DFT results

single Cu adatom on Cu(111) with 25% of the surface-layer atoms replaced by Ga | transition-state theory on r2SCAN+rVV10 (remark: not checked against measurements; the added element's arrangement is assumed) | adatom hop rate per path along the easy diffusion direction at 25 °C: 2.6e+09 s⁻¹ | adatom hop rate per path along the easy diffusion direction at 100 °C: 9.5e+09 s⁻¹ | adatom hop rate per path along the easy diffusion direction at 250 °C: 4.3e+10 s⁻¹
O adatom on Co(0001) | transition-state theory on r2SCAN+rVV10 with RPBE's prefactor (remark: this method missed its lab check on barriers) | adatom hop rate per path along the easy diffusion direction at 25 °C: 5.5e+07 s⁻¹ | adatom hop rate per path along the easy diffusion direction at 100 °C: 5.9e+08 s⁻¹ | adatom hop rate per path along the easy diffusion direction at 250 °C: 9e+09 s⁻¹ | adatom hop rate per path along the easy diffusion direction at 400 °C: 4.1e+10 s⁻¹
lone copper adatom on a pseudomorphic Co monolayer film on Ru(0001) | transition-state theory on RPBE with PBEsol's prefactor (remark: not checked against measurements; the program warned about an electronic state; the added element's arrangement is assumed; only a scale, as the barrier is under 3 kT) | adatom hop rate per path along the easy diffusion direction at 100 °C: 2e+11 s⁻¹ | adatom hop rate per path along the easy diffusion direction at 250 °C: 4e+11 s⁻¹ | adatom hop rate per path along the easy diffusion direction at 400 °C: 5.8e+11 s⁻¹
a single Mo adatom on W(110) with Co in a quarter of its top layer | transition-state theory on RPBE with PBEsol's prefactor (remark: not checked against measurements; the added element's arrangement is assumed) | adatom hop rate per path along the easy diffusion direction at 25 °C: 5.4e-07 s⁻¹ | adatom hop rate per path along the easy diffusion direction at 100 °C: 0.0032 s⁻¹ | adatom hop rate per path along the easy diffusion direction at 250 °C: 63 s⁻¹ | adatom hop rate per path along the easy diffusion direction at 400 °C: 15000 s⁻¹
a single Cu adatom on one layer of pseudomorphic W on Mo(110) | transition-state theory on RPBE with r2SCAN+rVV10's prefactor (remark: not checked against measurements; the added element's arrangement is assumed) | adatom hop rate per path along the easy diffusion direction at 25 °C: 3e+07 s⁻¹ | adatom hop rate per path along the easy diffusion direction at 100 °C: 2.4e+08 s⁻¹ | adatom hop rate per path along the easy diffusion direction at 250 °C: 2.7e+09 s⁻¹ | adatom hop rate per path along the easy diffusion direction at 400 °C: 1e+10 s⁻¹
single Ir adatom on Ir(111) with 25% of the surface-layer atoms replaced by Ni | transition-state theory on r2SCAN+rVV10 with PBEsol's prefactor (remark: not checked against measurements; the slab's magnetism may be an artefact; the added element's arrangement is assumed) | adatom hop rate per path along the easy diffusion direction at 25 °C: 86 s⁻¹ | adatom hop rate per path along the easy diffusion direction at 100 °C: 11000 s⁻¹ | adatom hop rate per path along the easy diffusion direction at 250 °C: 2.9e+06 s⁻¹ | adatom hop rate per path along the easy diffusion direction at 400 °C: 6.3e+07 s⁻¹
adsorbed Cu monomer on fully H-capped Si(111) (one H per topmost Si) | transition-state theory on HSE06//r2SCAN+rVV10 with r2SCAN+rVV10's prefactor (remark: the same calculation in r2SCAN+rVV10 missed its lab check on barriers; the adatom is metastable, as it's lower once it enters or rearranges the surface; the program warned about an electronic state; only a scale, as the barrier is under 3 kT) | adatom hop rate per path along the easy diffusion direction at 25 °C: 4.1e+11 s⁻¹ | adatom hop rate per path along the easy diffusion direction at 100 °C: 6e+11 s⁻¹ | adatom hop rate per path along the easy diffusion direction at 250 °C: 9.4e+11 s⁻¹ | adatom hop rate per path along the easy diffusion direction at 400 °C: 1.2e+12 s⁻¹
a single Cu adatom on two layers of pseudomorphic Mo on Ta(110) | transition-state theory on r2SCAN+rVV10 (remark: not checked against measurements; the added element's arrangement is assumed) | adatom hop rate per path along the easy diffusion direction at 25 °C: 3.9e+06 s⁻¹ | adatom hop rate per path along the easy diffusion direction at 100 °C: 4.7e+07 s⁻¹ | adatom hop rate per path along the easy diffusion direction at 250 °C: 8.2e+08 s⁻¹ | adatom hop rate per path along the easy diffusion direction at 400 °C: 4e+09 s⁻¹